We ran HSE06 on Cu$_{4}$NiSn (No. 5) (remark: without LO-TO splitting) and found that its highest zone-center phonon frequency is 236 cm⁻¹. We ran MACE-MPA-0 (machine-learned potential) on ScBi$_{2}$Sb (No. 36) (remark: doubtful: it relaxed to a cell whose proportions differ from the given one's by over 8%; without LO-TO splitting) and found that its highest zone-center phonon frequency is 173 cm⁻¹.